Crystal, Space group, Case, Method, Result
ordered LaBiO2I1.5Br0.5, I4mm, -, HSE06+D3, volume per atom 25.2 Å^3/atom
Cs4Rb2SbP, P-6m2, on the lattice of Cs4K2SbP, PET-MAD-S 1.6 (machine-learned potential), polycrystalline shear modulus in the Voigt-Reuss-Hill approximation 5.62 GPa; Young's modulus (Voigt–Reuss–Hill average) 14.75 GPa; elastic modulus C11 22.81 GPa; elastic modulus C12 13.87 GPa; elastic modulus C13 6.40 GPa; elastic modulus C33 20.16 GPa
NbTe2, P6_3/mmc, +2% (0001) biaxial strain, vdW-DF3-opt2, N(E) within ~0.4 eV of EF 0.694 states/eV per atom
B3Ga5N7P, P3m1, -, rVV10, volume per atom 10.9 Å^3/atom